Computed values

[r2SCAN] Sn substituting for Al at the Σ3 (112)[1-10] symmetric tilt grain boundary in CsCl-type RuAl, one solute atom per 0.87 nm² (remark: not checked against measurements; the host has moments that may be an artifact): segregation energy from a substitutional site in bulk RuAl (negative if bound) (most stable site) = -0.08 eV